DFT results

SiMe2(NMe2)2 adsorbed on fluorinated monoclinic HfO2(-111), with 18.3 F per nm², coverage 0.76 per nm², intact | ωB97M-V//r2SCAN+rVV10 (remark: not checked against measurements; the surface is metastable, as it has a lower form; a bond of the surface opens) | E$_{slab}$+ads − E$_{slab}$ − E$_{ads}$,free -1.87 eV
Ir(111) with adsorbed SiH(CH$_3$)$_3$ | r2SCAN+rVV10//rev-vdW-DF2 (remark: the same calculation in rev-vdW-DF2 missed its lab check) | chemisorption or physisorption energy (negative if bound) -0.56 eV | formation energy referenced to gas-phase CH$_4$, SiH$_4$ and H$_2$ 0.17 eV
MeCHO adsorbed on amorphous SiO2 with 4.1 OH per nm², molecularly adsorbed at 0.69 per nm² | rev-vdW-DF2//r2SCAN+rVV10 (remark: the same calculation in r2SCAN+rVV10 missed its lab check; one small patch, and a learned potential made the glass; the surface is metastable, as it has a lower form; at best metastable, as a reacted form is lower in r2SCAN+rVV10) | E$_{slab}$+ads − E$_{slab}$ − E$_{ads}$,free -0.96 eV
chd adsorbed on Al-terminated RuAl(100), chd: 1,3-cyclohexadiene | rev-vdW-DF2 (remark: this method missed its lab check) | chemisorption or physisorption energy (negative if bound) -1.75 eV | formation energy (reference species: CH$_4$(g), H$_2$(g)) 4.80 eV
benzene adsorbed on hydroxylated monoclinic ZrO2(-111), with 4.5 bridging OH per nm², molecularly adsorbed at 0.75 per nm² | ωB97M-V//r2SCAN+rVV10 (remark: not checked against measurements) | E$_{slab}$+ads − E$_{slab}$ − E$_{ads}$,free -0.85 eV
Mo(321) with adsorbed MoOCl$_3$ | r2SCAN+rVV10//rev-vdW-DF2 (remark: the same calculation in rev-vdW-DF2 missed its lab check; some starts fell apart, so it may be short-lived) | chemisorption or physisorption energy (negative if bound) -6.96 eV | E$_{form}$ using solid Mo and HCl, H$_2$O and H$_2$ gases as references -7.43 eV
NO on fluorinated α-Al$_2$O$_3$(0001) with 15.3 bridging F/nm², molecularly adsorbed at 0.73 per nm² | rev-vdW-DF2//r2SCAN+rVV10 (remark: not checked against measurements) | E$_{slab}$+ads − E$_{slab}$ − E$_{ads}$,free -0.10 eV
SF$_6$/β-Si$_3$N$_4$(0001) with 6.0 NH$_2$ and 6.0 NH per nm², molecularly adsorbed at 0.67 per nm² | RPBE-D3//r2SCAN+rVV10 (remark: not checked against measurements) | E$_{slab}$+ads − E$_{slab}$ − E$_{ads}$,free -0.21 eV